Compound; Symmetry; Case; Method; Remark; Result
HF(ads) on F-precovered Rh(111) with an F areal density of 11.9 × 10^14 cm⁻²; -; periodic surface cell of 1.01 square nanometres; rev-vdW-DF2; "this method missed its lab check on clean surfaces; an adsorbed state may be short-lived; it binds differently on the clean surface"; change in adsorption energy from the clean surface (positive if weaker) -0.47 eV
amorphous SiO₂ with 4.1 OH/nm²; -; band of the O-H stretch of weakly hydrogen-bonded OH bonded to Si (one mode per cell) at the reacting site after the step O-H* + O-MoOCl3* → (O)2MoOCl2* + HCl (earlier: MoOCl4 binds at O-H and loses Cl as HCl), slab model with a cell area of 1.5 nm²; r²SCAN+rVV10; "one small patch, and a learned potential made the glass; the product may have lower forms"; "mean length of the stretching bonds 0.972 Å; Cartesian force constant between the bond's two atoms (along the bond) 44.4 eV/Å²; hydrogen-bond length from H to Cl 2.32 Å"
sapphire (aluminium oxide); -; Tc_Al defect, charge 0, spin 1, about C1 symmetry, nucleus: Al with 6 O at 1.85 to 1.99 Å, 3.53 Å from the atom with the most spin; DD-PBE0 on HSE06 geometries; the isotropic part lacks core polarization; "isotropic ²⁷Al hyperfine coupling a 6.10 MHz; axial ²⁷Al hyperfine coupling b (A∥ = a + 2b) 0.81 MHz"
AlN (0001) face with adsorbed fluorine (F/top-layer Al atomic ratio = 0.75); -; "surface Al atom (bonded to F and 3 N; 1.7 Å below the adsorbate-free surface's top heavy atom; one of 2 alike) beside reacted GaMe3 (split into C2H6Ga (on Al and F) and CH3 (on Al)), adsorption density 1.00 nm⁻²"; PBEsol ΔSCF on r²SCAN+rVV10 geometries; "its lab check passed, but had no case like this; the slab has an unscreened polarization field; the slab's own field lowers the top's lines by roughly 0.55 eV against the substrate's; other products may be lower"; core-level Al 2p3/2 binding-energy shift (relative to the substrate's own line) -0.51 eV
(CH₃)₂NNH₂* → N(CH₃)₂* + NH₂* on the Mo(110) surface with 2.3 (Cp) nm⁻² preadsorbed; -; periodic surface cell of 1.75 square nanometres; RPBE//rev-vdW-DF2; the clean surface's cell may differ in width; energy of the transition state less that on the clean surface, both relative to the gas 1.05 eV
hydroxylated (001) surface of monoclinic HfO₂ with 7.6 bridging OH groups per nm²; -; C atom (bonded to 2 H, C and S) of intact adsorbed EtSH, adsorption density 0.95 nm⁻²; PBEsol ΔSCF on r²SCAN+rVV10 geometries; its lab check passed, but had no case like this; core-level C 1s binding energy (from the vacuum level of the adsorbate-free surface, calibrated to one measured line) 290.85 eV
Si(100)-(2×1) with two F atoms per dimer, one at each end; -; Al atom (bonded to O and 2 C, and to F of the surface) of intact adsorbed AlMe2(OiPr), adsorption density 0.85 nm⁻²; PBEsol ΔSCF on r²SCAN+rVV10 geometries; "not checked against measurements; at best metastable, as a reacted form is lower"; core-level Al 2p3/2 binding-energy shift (relative to Al bonded to O and 2 C in gaseous AlMe2(OiPr)) 0.75 eV
GaN(0001) with Cl:Ga(top) = 3:4; -; etch step *GaCl2 + *N + HF(g) + H2O(g) → *GaCl2-F + *N-H + H2O(g), where F is shared with Ga (HF splitting its H-F bond over GaCl2 and N, with H2O as the proton's relay), in-plane supercell area: 1.05 nm2; RPBE//r²SCAN+rVV10; "not checked against measurements; a higher saddle may lie on the way; other bonds change too; the polar slab has an unscreened field; the product isn't quite the equation's; the saddle covers only a later part of the step; the saddle covers only part of the step"; reverse barrier (from the adsorbed products) 1.38 eV
interstitial O near the interface of amorphous Al2O3 on β-Ga2O3(-201); -; 3.1 Å into the amorphous Al2O3 from interface 1, bonded to 2 Al + 1 O at charge +2, bonded to 3 Al at charge -2, Fermi level at the VBM of β-Ga2O3, against O2 molecules; HSE06; "one site in one model; its depth differs with its charge; not checked against measurements"; "formation energy (charge +2) -1.87 eV; formation energy (charge +1) -0.80 eV; formation energy (charge -1) 4.68 eV"
ZnTe; F-43m; Sb on Zn's site, net spin 1 μB at charge +2 and 0 μB at charge +1; r2SCAN; "one charge would lose its carrier to a band; such energies were too low in their lab check"; vertical emission energy if radiative (electron capture at charge +2) 1.77 eV
bare Ir(111) surface; -; band of the antisymmetric Ge-H stretch of GeH3 bonded to Ir (one mode per cell) at the reacting site after the step GeH4 → GeH3* + H*, slab model with a cell area of 1.0 nm²; rev-vdW-DF2; "such values missed their lab check in r2SCAN+rVV10; the product may have lower forms"; harmonic wavenumber 2033 cm-1
hydrogen-passivated Si₀.₅Ge₀.₅(100)-2×1 surface with a single H bonded to every dimer atom; -; "etch step (*Si)Ge(OH)3 + H2O(g) → *SiH + Ge(OH)4(g) (H2O breaking the last Ge-Si back bond; once the site has reacted with 2 H2O), reacting Ge initially has nearest neighbors O at 1.78, 1.79 and 1.80 Å and Si at 2.39 Å and loses its bond to the one at 2.39 Å, 1.22 nm² cell"; transition-state theory on HSE06-D3(BJ)//r²SCAN+rVV10 with a ωB97M-V cluster correction; "r2SCAN+rVV10 missed its lab check on barriers; a lower path may exist; one random arrangement of the alloy"; "log10 of the rate of crossing the barrier in s⁻¹ (from the gas at 1 Torr, per free site, 25 °C) -26.7; log10 of the rate of crossing the barrier in s⁻¹ (from the gas at 1 Torr, per free site, 250 °C) -14.5; log10 of the rate of crossing the barrier in s⁻¹ (from the gas at 1 Torr, per free site, 600 °C) -7.9; log10 of the rate constant of crossing the barrier in s⁻¹ (from the adsorbed state, 25 °C) -22.9; log10 of the rate constant of crossing the barrier in s⁻¹ (from the adsorbed state, 250 °C) -8.1; log10 of the rate constant of crossing the barrier in s⁻¹ (from the adsorbed state, 600 °C) -0.3"
layered hexagonal (held flat) AlN with Be on 8.33% of the cation sites and Zr on 8.33% of the cation sites; -; stress-free, one quasi-random Al40Be4Zr4N48 cell; PBEsol; not checked against measurements; "lattice constant a 3.312 Å; lattice constant c 4.238 Å"
pyridine adsorbed on fluorinated monoclinic ZrO2(001), with 7.5 bridging F per nm²; -; undissociated, 0.93 molecules/nm²; r²SCAN+rVV10; -; "net Bader charge on the adsorbate 0.11 e; vacuum level shift on adsorption -1.19 eV"
hexagonal Al₃Ir; P6₃/mmc, #194; free-standing wire, 0.6 nm across and running along [21̄1̄0],, wire stoichiometry Al₆Ir₂, 8 atoms in the 1D unit cell, temperature 300 K, axial current flow; PBEsol + non-self-consistent spin-orbit coupling on rescaled r²SCAN geometries; not checked against measurements; "ballistic conductance (Fermi level shifted by -0.2 eV) 2.79 G₀; ballistic conductance (Fermi level shifted by -0.1 eV) 2.99 G₀; ballistic conductance (Fermi level shifted by +0.1 eV) 2.95 G₀; ballistic conductance (Fermi level shifted by +0.2 eV) 2.63 G₀"
antiparallel bilayer of CdI2-type ZnBr2 on HfSe2 midway between AbC AcB and AbC BaC stacking; -; stacking listed bottom to top, anions in uppercase, layers strained to a common in-plane lattice constant; r²SCAN+rVV10; not checked against measurements; "energy relative to AbC AcB stacking 15.94 meV per unit cell; interlayer spacing between the facing atomic planes 3.347 Å; electrostatic potential step (vacuum above minus below) 81.6 mV"